Computed values

Compound  Symmetry  Theory  Volume [A^3/atom]
Be8Si3  Ibam  DFT (r2SCAN)  9.9
ReRuOsB$_{6}$  Amm2  DFT (r2SCAN)  9.0